[PBE] ordered AlP₀.₇₅As₀.₂₅ in Amm2: density = 2.663 g/cm³, mean distance to the nearest neighbour = 2.395 Å, lattice constant a = 3.932 Å, lattice constant b = 7.865 Å, lattice constant c = 11.12 Å, mean distance from the Al site to its 4 nearest neighbours = 2.408 Å
[PBE] Na₂Sb₂O₃Se in Imm2: density = 4.294 g/cm³, mean distance to the nearest neighbour = 2.299 Å, lattice constant a = 4.569 Å, lattice constant b = 4.632 Å, lattice constant c = 15.22 Å, mean distance from the Sb site to its first shell of neighbours = 2.282 Å
[rev-vdW-DF2] WSbI in P6̄m2: density = 9.898 g/cm³, mean distance to the nearest neighbour = 2.808 Å, lattice constant a = 3.374 Å, lattice constant c = 14.72 Å, mean distance from the Sb site to its 3 nearest neighbours = 2.794 Å
[PBEsol] B2 CuTi: density = 6.578 g/cm³, mean distance to the nearest neighbour = 2.634 Å, lattice constant a = 3.041 Å, shortest distance from Cu to another atom = 2.634 Å [measured: CuTi (amorphous): density 6.25 g/cm³]
[PBEsol] LaH₂F in P4/mmm: density = 2.719 g/cm³, mean distance to the nearest neighbour = 2.302 Å, lattice constant a = 4.607 Å, lattice constant c = 4.602 Å, mean distance from the La site to its 6 nearest neighbours = 2.303 Å
[PBEsol] Bi₂K₃ in C2/c: density = 4.414 g/cm³, mean distance to the nearest neighbour = 3.351 Å, lattice constant a = 9.269 Å, lattice constant b = 9.737 Å, lattice constant c = 9.218 Å, β of the conventional cell = 104.5 °
[PBEsol] KPbIClBr in Pmmm: density = 3.938 g/cm³, mean distance to the nearest neighbour = 3.140 Å, lattice constant a = 5.567 Å, lattice constant b = 5.868 Å, lattice constant c = 6.306 Å, mean distance from the K site to its 12 nearest neighbours = 4.186 Å
[PBE] cubic lanthanum aluminate in Pm3̄m: density = 6.409 g/cm³, mean distance to the nearest neighbour = 2.064 Å, lattice constant a = 3.812 Å, mean distance from the La site to its 12 nearest neighbours = 2.696 Å [measured: a = 3.791 Å (cubic perovskite); LaAlO3 (rhombohedral perovskite, R-3c): density 6.51 g/cm³]